DFT (PBEsol) predicts that ScTiRu2(0 0 1) (space group #123) has a surface formation energy of 2.60 J/m^2. DFT (r2SCAN) gives Hg3BeS4(1 0 2) (space group #121) a surface formation energy of 0.29 J/m^2. DFT (r2SCAN) predicts that Pd16Se7(1 1 0) (space group #217) has a surface formation energy of 0.80 J/m^2. r2SCAN+rVV10 gives the (102) surface of Hg2GeTe4 (space group I-4) a surface formation energy of 0.43 J/m^2.